DFT-LDA run on B₂NP (R3m) finished: compression modulus = 232 GPa
MACE-MPA-0+D3(BJ) (machine-learned potential) run on HfSi3O8 (C2) finished: cell volume per atom = 16.6 Å³ per atom
DFT (PBE) run on Ruddlesden-Popper Ba₂ZrO₄ finished: calculated direct band gap = 3.237 eV
DFT (PBE) run on Sc4TiMn24 (I-43m) finished: heat of formation = -0.04 eV atom⁻¹
MACE-MPA-0 (machine-learned potential) run on Ba₂HfZrO₆ (P4/mmm), external pressure of 1.5 GPa finished: cell volume per atom = 15.0 Å³ per atom
DFT (PBEsol) run on ordered Ga₀.₇₅Al₀.₂₅Sb (Cm), Cm ordering, 46% unlike pairs finished: cell volume per atom = 28.7 Å³ per atom
DFT (PBEsol) run on Sr₂HfZrO₆ (P4/mbm) finished: cell volume per atom = 13.6 Å³ per atom
DFT (r2SCAN) run on Ge₃Si₂C (Cm), [001], [010] shear strain component = +3% (remark: doubtful: the cells may differ in a second way, such as a distortion that only some of them made, so their differences needn't come from the stated change) finished: near-Fermi-level density of states (DOS, window half-width ≈ 0.4 eV) = 0.081 states/eV per atom